Simulation summary

CoNi5In2 (I4/mmm); RPA@PBEsol (remark: doubtful: it includes the strain energy of another functional's geometry); mixing energy relative to Ni3In and Co3In in the Pm-3m structure: -7.114 meV atom⁻¹